1. C12F8N4S2 in C2/m: HSE06+D3(BJ) (remark: doubtful) m$_{e}$* 2.28 m_e
2. Ir$_{4}$MnLu$_{2}$As$_{3}$ in P$\bar{4}$m2: vdW-DF (remark: not the ground state) net magnetic moment μ 0.20 μB/atom
3. Al$_{4}$N$_{2}$AsBi in P3m1, 10 GPa: MACE-MPA-0 (machine-learned potential) volume per atom 15.5 Å³/atom
4. NbOBrI2 in C2/m, at 1 GPa: HSE06+D3 volume per atom 28.4 Å³/atom
5. LaSiNbO$_{6}$ in P$\bar{3}$1c: HSE06 hybrid DFT calculated band-gap energy 4.80 eV
6. PdK$_{2}$Se$_{2}$ in Cmc2$_{1}$: DFT (PBEsol) ΔH$_{f}$ -0.88 eV/atom
7. Ge2Hg2S3Te in Cm: DFT (PBEsol) ΔH$_{f}$ -0.18 eV/atom
8. C4H20Cl6Ir2O6 in P-1: r2SCAN+D3(BJ) calculated smallest valence-to-conduction band gap at the same k-point 2.501 eV